DFT results

Compound & Symmetry & System & Method & Result & lab value \\
\hline
Cd2HgZnTe4 & P3m1, trigonal & bismuth replacing tellurium (Bi_Te) (next to 3 Hg and 1 Zn), substitution level 1/16 & GGA-PBEsol & substitution energy 1.21 eV & - \\
Sr4Al3InSn4 & P3m1, trigonal & - & PET-MAD-S 1.6 (machine-learned potential) & ΔE_f -0.55 eV atom⁻¹ & - \\
CdZnSe2 & P3m1, trigonal & (11-20)-oriented surface, film 8.4 angstroms in thickness & GGA-PBE & ionization potential 5.84 eV & - \\
YRe2 & P6_3/mmc, hexagonal & - & GGA-PBE & ΔE_f -0.22 eV atom⁻¹ & formation enthalpy = -32.45 kcal/mol (298 K) \\